First-principles data

Calculations on Al2SbP [P-4m2] with HSE06 yield a calculated band gap of 1.22 eV.

With r²SCAN+rVV10, we obtain for SbSe2 [C2/m] a bulk modulus of 31 GPa.

Calculations on Sc3Zn3N5 [P6_3/mmc] with r2SCAN yield a formation energy of -1.20 eV per atom.

Calculations on Os2Ba6ON6 [R-3] with r2SCAN yield a bulk modulus of 61 GPa.

Calculations on ZrZn2Cs2Se4S [C2/m] with r2SCAN yield a calculated band gap of 0.84 eV.

With HSE06, we obtain for AlNiSm3O7 [P6_3] (remark: 4f levels left out) a calculated band gap of 4.69 eV.

Calculations on Ca4La3CoMn7O24 [R3] (ion: O, by: vacancy, directions: 3) with a learned potential (on structures that it relaxed and DFT didn't) yield a migration barrier for O by vacancies in all three directions, by a learned potential of 0.86 eV.

Calculations on zirconium monogermanide [Pnma] with r2SCAN yield a magnetic moment of 0.00 μB per atom.

With r2SCAN, we obtain for Sc2MgC [R-3m] a shear modulus of 44 GPa and a Young's modulus of 108 GPa.

With r²SCANh, we obtain for Ir15TbLa16O48 [P-1] (remark: 4f moments left out) a magnetic moment of 0.00 μB per atom.

With r²SCANh, we obtain for Ta2Ag3Cs6SbTe12 [Fddd] a volume of 42.6 Å³ per atom.

With r2SCAN, we obtain for actinium [Fm-3m] a magnetic moment of 0.00 μB per atom.

With DD-RSH-CAM with spin-orbit coupling, we obtain for SrLaAlTiO6 [R3] a calculated excess of the least direct gap over the band gap by DD-RSH-CAM of 0.03 eV.

With r²SCAN+U, we obtain for Bi3Fe5O12 [Ia-3d] a shear modulus of 56 GPa and a Young's modulus of 148 GPa.

With HSE06, with the vacuum from r²SCAN+rVV10, we obtain for Nb2MoO14S2(001) surface [P-1] an ionisation energy by HSE06 of 10.63 eV and an electron affinity by HSE06 at the most stable face of 7.28 eV.

With r²SCAN+U, we obtain for FeAsO3 [P21/c] a formation energy of -1.42 eV per atom.

With r²SCAN, harmonic, we obtain for antiperovskite BiMg3N a lowest optical phonon at Γ (negative if imaginary) by r2SCAN of 143 cm⁻¹, a highest phonon at Γ without the LO shift by r2SCAN of 418 cm⁻¹, a lowest phonon among the waves that double the cell (negative if imaginary) by r2SCAN of 77 cm⁻¹, a most imaginary phonon (negative, or 0 if there is none) by r2SCAN of 0 cm⁻¹, a top of the phonon spectrum by r2SCAN of 515 cm⁻¹ and a mean phonon frequency by r2SCAN of 240 cm⁻¹.

Calculations on Sr3Li2B26 [Cmmm] with r²SCANh yield a formation energy of -0.39 eV per atom.

With PBEsol, we obtain for Zr8Cu3N12 [R-3m] a formation energy of -1.23 eV per atom.

Calculations on Hf2NbCo3 [R-3m] with r2SCAN yield a volume of 15.0 Å³ per atom.

With the study of a defect (r²SCAN, against HSE06's band edges), we obtain for Ge_{As} in Ta2K3As4O12Cl [P-3] a dopant's formation energy in mid-gap of 0.95 eV.

With HSE06, we obtain for Li2HgGaAlS5 [C2] a calculated least direct gap of 3.14 eV.

Calculations on LaRbGeSeS3 [P2_1] with r²SCAN+rVV10, with faces that a learned potential relaxed and DFT didn't yield a formation energy of a 5 nm particle, from slabs that a learned potential relaxed and DFT didn't of -1.417 eV per atom.

With DD-RSH-CAM with spin-orbit coupling, we obtain for GaBa2SbO6 [Fm-3m] a calculated band gap of 3.26 eV.